[DFT-LDA] titanium indium sulfide (Ti3InS6) (R-3), neutral titanium monovacancy (site 1 of 2), 40-site supercell (remark: doubtful): electronic DOS in a window of about ±0.4 eV centered on the Fermi energy = 0.315 states/eV per atom
[r²SCAN] scandium palladium germanide (Sc3PdGe3) (C2/m): electronic DOS in a window of about ±0.4 eV centered on the Fermi energy = 0.440 states/eV per atom
[rev-vdW-DF2] niobium tungsten molybdenum carbide (NbW3Mo2C3) (P3m1), neutral tungsten monovacancy (site 3 of 3), 36-site supercell: electronic DOS in a window of about ±0.4 eV centered on the Fermi energy = 0.439 states/eV per atom
[GGA-PBEsol] Rh3CuAl2 (P4/mmm): electronic DOS in a window of about ±0.4 eV centered on the Fermi energy = 0.598 states/eV per atom
[GGA-PBEsol] potassium nickel bromide (K2NiBr5) (P4/mmm), sulfur on the bromine site (5-fold site), 1 in every 20 substituted: electronic DOS in a window of about ±0.4 eV centered on the Fermi energy = 0.291 states/eV per atom, spin polarization near the Fermi level = -18.24 %, maximum local spin moment = 0.450 Bohr magnetons
[SG4] La-Co-Sn compound La5Co2Sn (Fmmm): electronic DOS in a window of about ±0.4 eV centered on the Fermi energy = 1.010 states/eV per atom
[r²SCAN] L12 Fe3Pt (Pm-3m), magnesium on the platinum site, 1 in every 8 substituted: electronic DOS in a window of about ±0.4 eV centered on the Fermi energy = 0.846 states/eV per atom, spin polarization near the Fermi level = -72.56 %, total spin magnetic moment of the cell = 73.04 Bohr magnetons, maximum local spin moment = 3.060 Bohr magnetons
[GGA-PBEsol] Fe5O8 (C2/m): electronic DOS in a window of about ±0.4 eV centered on the Fermi energy = 0.652 states/eV per atom, spin polarization near the Fermi level = -71.46 %, GH = 63.72 GPa, polycrystalline Young's modulus (Hill) = 172.4 GPa, maximum local spin moment = 3.547 Bohr magnetons, ν (Hill average) = 0.353
[GGA-PBEsol] Y-Sc-Zn compound YScZn6 (P4/mmm), copper on the zinc site (next to 8 Zn), 1 in every 24 substituted: electronic DOS in a window of about ±0.4 eV centered on the Fermi energy = 0.288 states/eV per atom
[GGA-PBEsol] Co-Au-Cu-Sn compound CoAu2Cu3Sn6 (P3m1), neutral tin monovacancy (site 3 of 6), 36-site supercell: electronic DOS in a window of about ±0.4 eV centered on the Fermi energy = 0.460 states/eV per atom
[DFT-LDA] Ca-Ga-Al compound Ca3Ga4Al2 (C2/m), neutral gallium monovacancy (4-fold site), 27-site supercell: electronic DOS in a window of about ±0.4 eV centered on the Fermi energy = 0.404 states/eV per atom
[r²SCAN] ZrAg5 (P4/mmm): electronic DOS in a window of about ±0.4 eV centered on the Fermi energy = 0.477 states/eV per atom
[vdW-DF3-opt2] SnSi3C (C2/m), neutral silicon monovacancy (next to 1 C), 30-site supercell: electronic DOS in a window of about ±0.4 eV centered on the Fermi energy = 0.292 states/eV per atom
[r²SCAN] Pt4CuSe8 (R-3m), neutral Pt interstitial, 26-atom cell: electronic DOS in a window of about ±0.4 eV centered on the Fermi energy = 0.232 states/eV per atom
[HSE] titanium palladium silicide (Ti2PdSi2) (P4/mbm), neutral titanium monovacancy, 30-site supercell: electronic DOS in a window of about ±0.4 eV centered on the Fermi energy = 0.389 states/eV per atom
[rSCAN] Cu2CdGeSe2Te2 (Fmm2), silver on the copper site, 25% Ag-doped: electronic DOS in a window of about ±0.4 eV centered on the Fermi energy = 0.112 states/eV per atom